{"compound": "Mn5Ir", "space_group": "P-62m", "system": "(10-10) face, t_film = 11.3 Å", "method": "MACE-MPA-0 (machine-learned potential)", "surface energy [J/m²]": 2.57}
{"compound": "Rb2VF2Cl4", "space_group": "C2/m", "system": "(110) face, t_film = 22.4 Å", "method": "HSEsol", "net magnetic moment [μB per atom]": 0.11}
{"compound": "Ba2HfTaO6", "space_group": "Fm-3m", "system": "Rb_Ba defect, on 1 of 8 sublattice sites", "method": "r2SCAN meta-GGA", "density of states within about 0.4 eV of the Fermi level [states/eV per atom]": 0.171}
{"compound": "YBr3", "space_group": "R-3", "system": "sheet, 2 layers", "method": "HSE06+D3(BJ)", "computed band gap [eV]": 5.25}
{"compound": "bcc gold", "system": "(311) face, t_film = 3.4 Å", "method": "HSE06 hybrid DFT", "work function [eV]": 5.12, "observed": "Au (phase not stated): work function = 5.1 eV (measured in UHV)"}
{"compound": "Mg2La2ZnCdIn2", "space_group": "P-4m2", "method": "PET-MAD-S 1.6 (machine-learned potential)", "energy of mixing from MgLaZnIn and MgLaCdIn in the F-43m structure [meV/atom]": 0.273}
{"compound": "Sc2Ta3C4", "space_group": "C2/m", "system": "neutral Ta vacancy (5-fold site), 27-atom cell", "method": "mBEEF", "density of states within about 0.4 eV of the Fermi level [states/eV per atom]": 0.295}
{"compound": "Ba2TiSnO6", "space_group": "Fm-3m", "method": "PET-OMat-S (machine-learned potential)", "elastic Debye temperature [K]": 512.9}
{"compound": "W2Ru3Ir3", "space_group": "Pm", "system": "Ag_Ir defect (site 3 of 3), on 1 of 12 sublattice sites", "method": "DFT (PBEsol)", "density of states within about 0.4 eV of the Fermi level [states/eV per atom]": 0.546}
{"compound": "Ca2Pd6Ge3", "space_group": "P31m", "system": "neutral Pd_Ge defect, supercell size: 33 atoms", "method": "DFT (PBEsol)", "density of states within about 0.4 eV of the Fermi level [states/eV per atom]": 0.470}
{"compound": "Li2CaGe", "space_group": "Fm-3m", "system": "(110) surface, 13.9 Å film", "method": "r2SCAN meta-GGA", "mean distance to the nearest neighbour [Å]": 2.764, "distance between the film's outermost nuclei [Å]": 15.53, "shortest distance between two atoms [Å]": 2.520}
{"compound": "CsAsH", "space_group": "C2/m", "system": "(010) face, t_film = 14.1 Å", "method": "DFT-LDA", "computed band gap [eV]": 0.00}
{"compound": "Y2VIr3", "space_group": "R-3m", "method": "optPBE-vdW", "formation energy [eV per atom]": -0.87}
{"compound": "4Hb-tantalum(IV) selenide", "space_group": "P6_3/mmc", "method": "DFT (PBEsol)", "density of states within about 0.4 eV of the Fermi level [states/eV per atom]": 0.543}
{"compound": "TaRh3Co3Al", "space_group": "Amm2", "method": "r2SCAN meta-GGA", "volume [Å³ per atom]": 12.8}
{"compound": "K3NaP2O6F2", "space_group": "P-3m1", "system": "neutral Va_F defect, supercell size: 42 atoms", "method": "SCAN+rVV10", "net spin moment of the cell [μB]": 1, "largest spin moment on one atom [μB]": 0.193}
{"compound": "anti-PbCl2-type dirubidium telluride", "system": "(010) face, t_film = 8.2 Å", "method": "HSE06 hybrid DFT", "surface energy [J/m²]": 0.22}
{"compound": "Al3In2P2Sb3", "space_group": "Imm2", "method": "PET-OMat-S (machine-learned potential)", "longitudinal speed of sound in a polycrystal [km/s]": 4.575, "transverse speed of sound in a polycrystal [km/s]": 2.568, "elastic Debye temperature [K]": 279.4}
{"compound": "Ti4CoPd", "space_group": "P4/mmm", "system": "neutral Va_Ti defect (13-fold site), supercell size: 24 atoms", "method": "DFT (PBEsol)", "density of states within about 0.4 eV of the Fermi level [states/eV per atom]": 1.083, "spin polarisation near the Fermi level [%]": -4.28, "net spin moment of the cell [μB]": 3.407, "largest spin moment on one atom [μB]": 0.447}
{"compound": "PdCu3", "system": "slab cut parallel to the (100) plane, about 7 Å thick, with zinc in place of the outermost copper", "method": "DFT (PBEsol)", "work function [eV]": 4.56}
{"compound": "Cu3Ge (tricopper germanide)", "space_group": "Pm-3m", "system": "(311) face, t_film = 5.5 Å", "method": "DFT-LDA", "density of states within about 0.2 eV of the Fermi level [states/eV per atom]": 0.322}
{"compound": "Y5Ag", "space_group": "P4/mmm", "method": "MACE-MPA-0 (machine-learned potential)", "elastic constant C44 [GPa]": 29.53, "Poisson's ratio (Hill average)": 0.286, "longitudinal speed of sound in a polycrystal [km/s]": 3.774, "transverse speed of sound in a polycrystal [km/s]": 2.067, "elastic Debye temperature [K]": 220.9}
{"compound": "Mg3MnN3", "space_group": "Cmcm", "method": "HSE06 hybrid DFT", "computed widest gap near the Fermi level [eV]": 1.769, "computed gap between filled and empty levels [eV]": 1.769, "largest spin moment on one atom [μB]": 1.828}
{"compound": "TaTiSi", "space_group": "P4/mbm", "method": "r2SCAN meta-GGA", "elastic constant C33 [GPa]": 349.3, "elastic constant C44 [GPa]": 158.7, "Poisson's ratio (Hill average)": 0.213, "longitudinal speed of sound in a polycrystal [km/s]": 6.353, "transverse speed of sound in a polycrystal [km/s]": 3.835, "elastic Debye temperature [K]": 504.5}
{"compound": "SnHg3Se4", "space_group": "I-42m", "system": "(100) face, t_film = 12.5 Å", "method": "HSE06 hybrid DFT", "computed band gap [eV]": 1.12}
{"compound": "Zr5C4N", "space_group": "C2/m", "system": "Si_C defect (site 2 of 2), on 1 of 12 sublattice sites", "method": "HSE06 hybrid DFT", "substitution energy [eV]": 2.78}
{"compound": "Mg2Si (dimagnesium silicide)", "space_group": "Fm-3m", "system": "(311) face, t_film = 11.4 Å", "method": "N12", "work function [eV]": 3.42}
{"compound": "YHSe2", "space_group": "P2_1/m", "method": "rVV10", "volume [Å³ per atom]": 24.4}
{"compound": "Ti4N5", "space_group": "I4/m", "system": "(100) face, t_film = 9.9 Å", "method": "PET-OMAD-S (machine-learned potential)", "surface energy [J/m²]": 1.72}
{"compound": "Zr6PdTe2", "space_group": "P-62m", "system": "(10-10) face, t_film = 13.3 Å", "method": "r2SCAN meta-GGA", "work function [eV]": 3.68}
{"compound": "CaInO2Cl", "space_group": "C2/m", "system": "neutral Va_O defect (next to 1 Ca and 3 In), pure-element reservoirs, 30-atom supercell", "method": "HSE06 hybrid DFT", "remark": "doubtful: it includes the strain energy of another functional's geometry", "formation energy [eV]": 4.20}
{"compound": "WMo2Ge4Si2", "space_group": "Fmm2", "system": "(100) surface, 9.2 Å film", "method": "HSE06 hybrid DFT", "computed band gap [eV]": 0.00}